Calculated properties

crystal & symmetry & case & theory & result & experiment \\
\hline
YV2CoH6 & Amm2 & - & PET-OMat-S (machine-learned potential) & lowest zone-center optical phonon frequency (negative if imaginary) -544.5 1/cm & - \\
alpha-AlH$_3$ & - & -2.4% biaxial strain in the (0001) plane & r2SCAN & lowest zone-center optical phonon frequency (negative if imaginary) 325.7 1/cm & - \\
orthorhombic W$_3$Mo$_3$B$_2$P$_2$ & Amm2 & - & PET-MAD-S 1.6 (machine-learned potential) & lowest zone-center optical phonon frequency (negative if imaginary) 96.08 1/cm & - \\
rhombohedral ordered Mg$_{0.4}$Zn$_{0.6}$O & R3m & - & MACE-MPA-0 (machine-learned potential) & lowest zone-center optical phonon frequency (negative if imaginary) 61.82 1/cm & - \\
GaN & - & +0.8% biaxial strain in the (11-20) plane & PBEsol & lowest zone-center optical phonon frequency (negative if imaginary) 136.1 1/cm; relative permittivity ε$_r$ (electronic contribution, averaged over directions) 5.974; n$_∞$ (orientational average) 2.444 & unstrained GaN (P63mc): refractive index 2.6 (at 400 nm); unstrained GaN (hexagonal, P63mc): electronic permittivity 5.35 (298 K) \\
cubic TaMoW$_2$ & F$\bar{4}$3m & - & SevenNet-0 (machine-learned potential) & lowest zone-center optical phonon frequency (negative if imaginary) 80.19 1/cm & - \\
orthorhombic Nb$_2$CoNi & Pmmm & - & PET-OMat-S (machine-learned potential) & lowest zone-center optical phonon frequency (negative if imaginary) 75.45 1/cm & - \\
cubic ZrSiO$_4$ & F$\bar{4}$3m & -1% biaxial strain in the (110) plane & rigid-ion Morse (force field) & lowest zone-center optical phonon frequency (negative if imaginary) 34.33 1/cm & - \\
tetragonal SrC$_2$ & - & -3% uniaxial strain along [110] & PBEsol+D4 & lowest zone-center optical phonon frequency (negative if imaginary) 187.0 1/cm & - \\
trigonal Cd$_2$Hg$_2$S$_3$Se & P3m1 & -1% biaxial strain in the (10-10) plane & Stillinger-Weber (force field) & lowest zone-center optical phonon frequency (negative if imaginary) 43.44 1/cm & - \\
insoluble anhydrite (CaSO$_4$) & - & -0.8% biaxial strain in the (001) plane & PBEsol & lowest zone-center optical phonon frequency (negative if imaginary) 59.19 1/cm; relative permittivity ε$_r$ (electronic contribution, averaged over directions) 2.759; n$_∞$ (orientational average) 1.661 & unstrained CaSO4 (anhydrite, Cmcm): electronic permittivity 2.5 (polycrystal, at optical frequencies), refractive index 1.575 (at 589 nm, single value) \\
BaSrTi2O6 & Cm & - & PBEsol & lowest zone-center optical phonon frequency (negative if imaginary) 95.01 1/cm & - \\
1T-NbSe$_2$ & - & - & r2SCAN+rVV10 & lowest zone-center optical phonon frequency (negative if imaginary) 151.6 1/cm & - \\
trigonal SnGe$_4$Si & P3m1 & -2.25% biaxial strain in the (11-20) plane, other dimensions held & PBE & lowest zone-center optical phonon frequency (negative if imaginary) 41.82 1/cm & - \\
NbCoPb & F-43m & +3% biaxial strain in the (110) plane & PET-OMAD-S (machine-learned potential) & lowest zone-center optical phonon frequency (negative if imaginary) 158.7 1/cm & - \\
TaSe2 & P63/mmc & - & PBE+D3(BJ) & lowest zone-center optical phonon frequency (negative if imaginary) 18.87 1/cm & - \\